crystal & symmetry & case & functional & remark & net unpaired spin inside the atomic Voronoi polyhedron [electrons] \\
\hline
diamond cubic silicon & No. 227 & interstitial Re atom, charge 0, spin 1/2, about D2 symmetry, nucleus: Re with 10 Si at 2.45 to 2.73 Å, part of the defect and with the most spin & r2SCAN on HSE06 geometries & sensitive to the k-mesh & 0.273 \\